We ran r²SCAN on Sc₅GeSe₅(101) [C2/m, #12] and found that its work function is 3.82 eV.

We ran r²SCAN on a (151) slab of Li-Mg-Zn compound LiMg₃Zn [Cmcm, #63] and found that its work function is 3.90 eV.

We ran r²SCAN+rVV10 on alpha-LiBi(110) and found that its work function is 3.90 eV.

When a (310) slab of Hf₄AlSi (hafnium aluminum silicide) [I422, #97] is calculated with r²SCAN+rVV10, the work function is 3.86 eV.

When a (10-12) slab of PrAl₂Si₂ (praseodymium aluminum silicide) [P-3m1, #164] is calculated with r²SCAN, the work function is 4.19 eV.

When the (131) surface of BiSc6Te5 [C2/m] is calculated with r²SCAN+rVV10, the work function is 3.22 eV.

We ran r²SCAN+rVV10 on the (010) surface of Y3SiTe2 [Immm] and found that its work function is 3.18 eV.

When the (210) surface of TiRhAs [Pnma] is calculated with GGA-PBEsol, the work function is 4.41 eV.

We ran r²SCAN on a (011) slab of Sc-Co-Al compound Sc₂Co₂Al [Immm, #71] and found that its work function is 3.38 eV.

We ran r²SCAN on a (31-2) slab of Ho₅CuS₄ (holmium copper sulfide) [C2/m, #12] and found that its work function is 2.79 eV.

When ordered Hf₀.₈Zr₀.₂N(001) [I4/m, #87] is calculated with GGA-PBEsol, the work function is 2.34 eV.

When a (110) slab of Fe₅Sn₂B (iron tin boride) [I4/mcm, #140] is calculated with r²SCAN, the work function is 4.44 eV.

We ran r²SCAN on a (210) slab of V₆AlGe (vanadium aluminum germanide) [Pm-3, #200] and found that its work function is 4.22 eV.

When a (211) slab of Er-Mn-Al compound ErMnAl [Imma, #74] is calculated with r²SCAN, the work function is 3.78 eV.

When a (211) slab of Ba-Sn compound Ba₃Sn₂ [P4/mbm, #127] is calculated with r²SCAN+rVV10, the work function is 2.69 eV.

Experiment gives TiB2 (P6/mmm) a work function of 3.95 eV (probably effective work function, thermionic emission). We ran r²SCAN on hexagonal TiB₂(10-12) and found that its work function is 4.06 eV.